At the r²SCAN level, orthorhombic ordered Mg0.2Hg0.4Cd0.4S [No. 44] shows a calculated Eg^dir of 0.968 eV. At the HSE level, tetragonal GaGeMn [No. 129] (-1.6% [100] uniaxial strain) (remark: doubtful) shows a cell volume per atom of 17.1 Å³ per atom. At the LDA level, hexagonal ReSiTi [No. 189] shows an E_form of -0.78 eV per atom. At the HSE12s level, tetragonal PdV [No. 123] shows a calculated band-gap energy of 0.00 eV. According to r²SCAN+SOC, tetragonal BiCu2LiS4 [No. 121] has a cell volume per atom of 20.9 Å³ per atom. At the r²SCAN level, tetragonal NiRu2 [No. 139] (lattice fixed to that of Ru2Pt) shows an average DOS within approximately ±0.2 eV of the Fermi level of 1.253 states/eV per atom, an average Fermi velocity of 3.740 10⁵ m/s, an isotropically averaged Drude plasma energy of 6.510 eV, a Drude plasma frequency for light polarized in the basal plane of 7.043 eV, a c-axis Drude plasma frequency of 5.285 eV and a direction-averaged ρλ of 5.579 10⁻¹⁶ Ω m². At the LDA level, cubic OTiZr3 [No. 221] shows an E_form of -1.28 eV per atom. At the PET-OMat-S (machine-learned potential) level, LuPd2Ag [P4/mmm] shows a lowest q = 0 optical phonon frequency ν_opt (minus sign if imaginary) of 101.4 cm⁻¹. According to AM05, rhombohedral AlB2LaO6 [No. 148] (remark: doubtful) has an effective mass of electrons of 5.80 m_0. According to HSE, rhombohedral F6NiPt [No. 148] (-1.5% (10-10) biaxial strain) has a calculated band-gap energy of 4.44 eV. At the r²SCAN level, trigonal Cd5Se2Te4Zn [No. 156] (remark: without LO-TO splitting) shows a highest optical phonon frequency at Γ of 190 cm⁻¹. At the WC level, NbPtAl2 [P4/mmm] (+1.5% uniaxial strain along [001]) (remark: doubtful) shows an energy relative to the unstrained structure of 0.382 meV per atom. According to HSE, orthorhombic Al4Mo3Rh [No. 65] (lattice fixed to that of Ru3RhAl4) has a calculated band-gap energy of 0.00 eV. At the WC level, trigonal Au3RbS2 [No. 164] (lattice fixed to that of RbAu3Se2) shows a calculated band-gap energy of 2.11 eV. At the GGA-PBEsol level, rhombohedral scandium sesquiselenide [No. 167] shows an incompressibility of 71 GPa. According to SevenNet-l3i5 (machine-learned potential), tetragonal ordered Mg0.2Zn0.8S0.2Se0.8 [No. 119] (+2% strain along [001], no Poisson relaxation) (remark: without LO-TO splitting) has a highest optical phonon frequency at Γ of 311 cm⁻¹.